When Ga3InSb4 (P-43m, No. 215) (ε_biax = -2.25% in the (111) plane) is calculated with PBE, the energy relative to the unstrained cell is 10.67 meV/atom and the mean in-plane stress, positive in tension is -2.369 GPa.